Calculated properties

At the PBEsol level, a P atom occupying a Ga lattice site in zinc-blende GaAs (No. 216) (neutral) (remark: from a small supercell, whose images affect the defect strongly; the force constants are rough) shows a stretching force constant between phosphorus and each of its 4 nearest arsenic atoms of 3.4 eV/Å².